Simulation summary

ωB97M-V//ωB97X-D3(BJ) predicts that gaseous RuI3 (name: ruthenium triiodide) has a Ru 4d share of the extra electron's orbital in the relaxed anion of 87 %, a Ru 5s share of the extra electron's orbital in the relaxed anion of 9 %, a I 5p share of the extra electron's orbital in the relaxed anion of 4 % and a root-mean-square radius of the extra electron's orbital in the relaxed anion of 1.2 Å.